First-principles data

GaLuO₃ in #148 was studied in SevenNet-0 (machine-learned potential), where its enthalpy of formation equals -2.73 eV atom⁻¹.
Within RPBE, LuGaAlN₃ in #44 is found to have an enthalpy of formation of -0.66 eV atom⁻¹.
Within PBEsol, SnSi2O6 in C2 (remark: doubtful: it includes the strain energy of another functional's geometry) is found to have an enthalpy of formation of -2.29 eV atom⁻¹.
Within PBEsol, Ag₂CuIn in #156 is found to have an enthalpy of formation of 0.12 eV atom⁻¹.
Within PBE, MgZn₂O₃ in #8 (ordered Cm structure with 44% unlike-atom pairs) (remark: doubtful: it includes the strain energy of another functional's geometry) is found to have an enthalpy of formation of -1.78 eV atom⁻¹.
ordered Sn₀.₃₇₅Si₀.₆₂₅ in #156 was studied in PBE, where its enthalpy of formation equals 0.20 eV atom⁻¹.
Within PBEsol, Ti₂Te₃ in #163 is found to have an enthalpy of formation of -0.76 eV atom⁻¹.
LiBiTi2O6 in R3 was studied in MACE-MPA-0 (machine-learned potential), where its enthalpy of formation equals -2.59 eV atom⁻¹.
Experimentally, HfN (Fm-3m) has a formation enthalpy of -369.4 kJ/mol, or -1.914 eV/atom (NaCl type). rocksalt hafnium nitride in #225 was studied in PBE+SOC, where its enthalpy of formation equals -1.74 eV atom⁻¹.
Within PET-OMat-S (machine-learned potential), RuCoRh in #107 is found to have an enthalpy of formation of 0.10 eV atom⁻¹.
Ba₂Mn₂NiF₁₀ in #12 was studied in PBE+U, where its enthalpy of formation equals -3.33 eV atom⁻¹.
Within r2SCAN+rVV10, PtOTe in #156 is found to have an enthalpy of formation of -0.33 eV atom⁻¹.